{"compound": "β-Si3N4 (10-10) slab, initially bare and then modified by exchanging 2 N for 3 O (6.0 per nm²)", "system": "recoil ejection of SiO3 from the surface, kick along the outward normal to the group SiO3 as a whole with ligands that it shared with its neighbours, which has 1 Si-O and 3 O-Si bonds to the surface and whose Si lies 2.42 Å below the highest atom, 1.32 nm² cell at 0 K, one trajectory after a recoil of 29.67 eV, the departing fragment being the kicked atoms with any ligands that hung on them, less any that have broken away", "method": "r2SCAN molecular dynamics", "sum of the atomic-sphere magnetic moments of the departing fragment at 6.35 fs [μB]": 0.00, "sum of the atomic-sphere magnetic moments of the departing fragment at 13.17 fs [μB]": 0.00, "sum of the atomic-sphere magnetic moments of the departing fragment at 20.13 fs [μB]": 0.00, "sum of the atomic-sphere magnetic moments of the departing fragment at 29.11 fs [μB]": 0.00, "sum of the atomic-sphere magnetic moments of the departing fragment at 39.53 fs [μB]": 0.01, "sum of the atomic-sphere magnetic moments of the departing fragment at 53.08 fs [μB]": 0.22}
{"compound": "clean (100) surface of silicon with buckled dimers in a p(2×2) arrangement", "system": "one impact of a neutral 25 eV Ne atom, incident along the normal, aimed at a point 0.1 Å from the highest Si atom, on a line that passes 0.10 Å from Si at the top and 1.82 Å from Si 1.4 Å below the top, slab at 0 K", "method": "r2SCAN molecular dynamics", "remark": "the slab is thin for this impact; one trajectory, not a mean", "maximum depth d_max of Ne below the topmost host atom (negative above it) [Å]": -0.86}